gaseous CaCl2, name: calcium dichloride
functional: G0W0@ωB97X-D3(BJ)//ωB97X-D3(BJ)
binding energy of occupied level 1 (counted from the highest, with levels of like energy grouped): 11.2 eV

gaseous SiEt3, name: triethylsilicon
functional: G0W0@ωB97X-D3(BJ)//ωB97X-D3(BJ)
remark: not checked against measurements
binding energy of occupied level 1 (counted from the highest, with levels of like energy grouped): 7.4 eV
binding energy of occupied level 2 (counted from the highest, with levels of like energy grouped): 10.2 eV
binding energy of occupied level 3 (counted from the highest, with levels of like energy grouped): 10.4 eV
binding energy of occupied level 4 (counted from the highest, with levels of like energy grouped): 12.4 eV
binding energy of occupied level 5 (counted from the highest, with levels of like energy grouped): 12.7 eV
binding energy of occupied level 6 (counted from the highest, with levels of like energy grouped): 12.8 eV